compound  symmetry  system  functional  E_form [eV]
C₅Ta₄Zr  No. 139  point defect V_Zr×, 50-atom supercell, referenced to the pure elements  MACE-MPA-0 (machine-learned potential)  5.62